{"compound": "In5 Ni1", "space_group": "I4/mcm, No. 140", "method": "vdW-DF3-opt2", "near-Fermi-level density of states (DOS, window half-width ≈ 0.4 eV) [states/eV per atom]": 0.366}
{"compound": "hexagonal NbB2", "method": "r²SCAN", "remark": "without LO-TO splitting", "highest-frequency Γ mode without LO–TO splitting [1/cm]": 797}
{"compound": "Ca1 Cd1 Nb4 O12", "space_group": "C2/m, No. 12", "system": "-0.5% [010] uniaxial strain", "method": "PBEsol", "remark": "doubtful", "hole conductivity effective mass (directional harmonic mean) [m_0]": 1.338}
{"compound": "Ag2 In1 Sb1", "space_group": "P4/mmm, No. 123", "method": "r²SCAN", "average volume per atom [Å³ per atom]": 24}
{"compound": "LiCdI3", "space_group": "C2/m", "method": "optB88-vdW", "average volume per atom [Å³ per atom]": 38}
{"compound": "cubic BaTiO3", "space_group": "Pm-3m", "system": "at 4 GPa", "method": "B3LYP", "calculated Eg^dir [eV]": 3.654, "measured": "BaTiO3 (Pm-3m) at ambient pressure: band gap 3.41 eV (thermal gap from high-temperature equilibrium conductivity (above 600 C), conductivity minimum vs PO2)"}
{"compound": "BaPtTeS6", "space_group": "P-31c", "method": "r²SCAN", "average volume per atom [Å³ per atom]": 27}
{"compound": "Pt2 S3 Se3 Ti1", "space_group": "P3m1, No. 156", "system": "biaxially strained by +1.6% in the (0001) plane", "method": "rev-vdW-DF2", "near-Fermi-level density of states (DOS, window half-width ≈ 0.2 eV) [states/eV per atom]": 0.241, "elastic strain energy [meV per atom]": 4.689, "⟨σ∥⟩ (tension positive) [GPa]": 2.326}
{"compound": "Cu1 Ga1 O3 Zn1", "space_group": "P3m1, No. 156", "method": "v2-sregTM", "near-Fermi-level density of states (DOS, window half-width ≈ 0.2 eV) [states/eV per atom]": 0.820}
{"compound": "C5 Si4 Sn1", "space_group": "P3m1, No. 156", "method": "r²SCAN", "heat of formation [eV atom⁻¹]": 0.0}
{"compound": "Cu4 P3 S4", "space_group": "P-1, No. 2", "system": "biaxially strained by -1.6% in the (001) plane", "method": "HSE06", "calculated band gap [eV]": 2.0}
{"compound": "Be1 Cl6 Ge1 K1 Na1", "space_group": "R3, No. 146", "method": "revM06", "calculated band gap [eV]": 6.8}
{"compound": "Co1 Mn1 Ni1 V1", "space_group": "Pmmm, No. 47", "method": "r²SCAN", "remark": "doubtful: it relaxed to a cell whose proportions differ from the given one's by over 8%", "B0 [GPa]": 155}
{"compound": "La3 Sb5 Ti1", "space_group": "P6_3/mcm, No. 193", "system": "-3% [11-20] uniaxial strain", "method": "HSE06", "remark": "doubtful", "near-Fermi-level density of states (DOS, window half-width ≈ 0.4 eV) [states/eV per atom]": 0.248}
{"compound": "Ag2 Nb1", "space_group": "Immm, No. 71", "method": "PET-OMat-S (machine-learned potential)", "heat of formation [eV atom⁻¹]": 0.3}
{"compound": "Mg2 Nb1 O3", "space_group": "C2/m, No. 12", "method": "PBEsol+DMFT", "largest paramagnetic-state d-shell local moment at long times [μB]": 1.024, "highest instantaneous on-site magnetic moment of the d electrons [μB]": 1.797, "quasiparticle mass enhancement": 2.941}
{"compound": "Bi6S2Te7", "space_group": "C2/m", "system": "-3% biaxial strain in the (100) plane", "method": "PET-MAD-S 1.6+D3(BJ) (machine-learned potential)", "average volume per atom [Å³ per atom]": 33}
{"compound": "C1 Se2", "space_group": "P4_2/mnm, No. 136", "system": "at a pressure of 4 GPa", "method": "r2SCAN+D3(BJ)", "CBM effective mass [m_0]": 0.60}
{"compound": "Ca1 I2 O6", "space_group": "C2/c, No. 15", "method": "r2SCAN+rVV10", "heat of formation [eV atom⁻¹]": -1.2, "measured": "Ca1 I2 O6 (P21/c): formation enthalpy -239.6 kcal/mol (298 K)"}
{"compound": "Ge1 O4 Sc2", "space_group": "R-3m, No. 166", "method": "r²SCAN", "hole conductivity effective mass (directional harmonic mean) [m_0]": 2.329}
{"compound": "InGa2Al3Sb6", "space_group": "R3", "method": "r²SCAN", "C13 [GPa]": 23.39, "C33 [GPa]": 113.5, "C44 [GPa]": 24.90, "Poisson's ratio (Voigt–Reuss–Hill average)": 0.255, "Vickers hardness HV from an empirical formula [GPa]": 4.652, "speed of sound (longitudinal, polycrystalline) [km s⁻¹]": 4.380}
{"compound": "Ge1 Mg2 O4", "space_group": "I-42d, No. 122", "system": "biaxially strained by +1.5% in the (001) plane", "method": "SCAN", "calculated band gap [eV]": 3.9, "measured": "Ge1 Mg2 O4 (spinel, Fd-3m): optical gap 5.1 eV (film, spectroscopic ellipsometry)"}
{"compound": "In1 Sb1 Se2", "space_group": "C2/m, No. 12", "method": "PBEsol", "heat of formation [eV atom⁻¹]": -0.3}
{"compound": "Pb2 Se1 Sr1 Te2", "space_group": "Immm, No. 71", "method": "r²SCAN", "calculated band gap [eV]": 1.4}